Simulation summary

Zinc substituting for palladium in Pd3Au3Ga2 [#189] (substitution level 1/9) was studied in r²SCAN, where its unit-cell edge length a equals 6.996 Å, its unit-cell parameter c equals 2.983 Å, its ⟨d⟩ from the doped site to its 12 NNs equals 2.815 Å and its relative variation of the volume per atom equals 0.167 %.
Y2Sc3AlN6 [#5] was studied in r²SCAN, where its unit-cell edge length a equals 5.632 Å, its b-axis lattice constant equals 9.747 Å and its unit-cell parameter c equals 5.605 Å.
Zinc substituting for aluminum in V4MoAl [#123] (substitution level 1/4) was studied in r²SCAN, where its unit-cell edge length a equals 3.074 Å, its unit-cell parameter c equals 8.809 Å, its ⟨d⟩ from the doped site to its 14 NNs equals 2.801 Å and its relative variation of the volume per atom equals -0.386 %.
Cadmium substituting for zinc (site 3 of 4) in Zn6SSe5 [#25] (substitution level 1/24) was studied in r²SCAN, where its unit-cell edge length a equals 3.986 Å, its b-axis lattice constant equals 11.98 Å, its unit-cell parameter c equals 5.630 Å, its ⟨d⟩ from the doped site to its 4 NNs equals 2.607 Å and its relative variation of the volume per atom equals 1.029 %.
Within r²SCAN, Ca2CoCuN2 [#47] is found to have a unit-cell edge length a of 3.539 Å, a b-axis lattice constant of 3.693 Å and a unit-cell parameter c of 6.899 Å.
ZrTiMnRu [F-43m] was studied in PBEsol, where its unit-cell edge length a equals 6.193 Å, its volumetric mass density equals 8.252 g cm⁻³, its mean distance to the closest neighbouring atom equals 2.682 Å and its average distance from Zr to its 8 nearest neighbors equals 2.682 Å.
Within PBEsol, scandium substituting for gallium in L12 Fe3Ga (substitution level 1/8) is found to have a unit-cell edge length a of 3.616 Å, a ⟨d⟩ from the doped site to its 12 NNs of 2.620 Å and a relative variation of the volume per atom of 1.512 %.
Within r²SCAN+D3(BJ), Hf3SnS4Se4 [#156] is found to have a unit-cell edge length a of 3.695 Å and a unit-cell parameter c of 24.21 Å.